Computed values

La2Cu4SnGe3 (space group P-4m2) | r2SCAN meta-GGA | Ge 4p PDOS at E<sub>F</sub> (states/eV/Ge atom): 0.40